First-principles data

Sc3ZnIn3Si2 (scandium zinc indium silicide) (P-62m, no. 189) by AM05 => DOS near E_F (about ±0.2 eV) 0.577 states/eV per atom
Cu3Co4Ge2 (copper cobalt germanide) (P-3m1, no. 164) by DFT-r2SCAN => DOS near E_F (about ±0.2 eV) 0.639 states/eV per atom, spin polarization around the Fermi energy -33.73 %, largest local spin magnetic moment μ_spin 1.553 μB
dititanium oxide (Ti2O) (Pnnm, no. 58) by HSE12s => DOS near E_F (about ±0.2 eV) 0.234 states/eV per atom
Nb-Cu compound NbCu2 (Immm, no. 71) by SOGGA => DOS near E_F (about ±0.2 eV) 0.444 states/eV per atom, Fermi velocity averaged over the Fermi surface 4.372 10⁵ m/s
HfTaN (hafnium tantalum nitride) (Cmmm, no. 65), keeping the HfZrN lattice by optB86b-vdW => DOS near E_F (about ±0.2 eV) 0.553 states/eV per atom
Zr4N2TeSe (P-6m2, no. 187) by DFT-HSE06 => DOS near E_F (about ±0.2 eV) 0.319 states/eV per atom
Sr-Rh-Al compound Sr2Rh3Al (R-3m, no. 166) by AM05 => DOS near E_F (about ±0.2 eV) 0.478 states/eV per atom
distrontium cuprate (Sr2CuO3) (Immm, no. 71) by HSE12 => DOS near E_F (about ±0.2 eV) 0.079 states/eV per atom
BaIrBr6 (barium iridium bromide) (R-3m, no. 166) by r²SCAN+SOC => DOS near E_F (about ±0.2 eV) 0.668 states/eV per atom
MgCu2PbTe4 (magnesium copper lead telluride) (I-42m, no. 121) by DFT-PBEsol => DOS near E_F (about ±0.2 eV) 0.245 states/eV per atom
In-Pd-Zn compound In2Pd3Zn (P4/mmm, no. 123) by optB88-vdW => DOS near E_F (about ±0.2 eV) 0.379 states/eV per atom
SrRu2GeAs (I4mm, no. 107), (001) biaxial strain, ε = +1% by SCAN => DOS near E_F (about ±0.2 eV) 0.485 states/eV per atom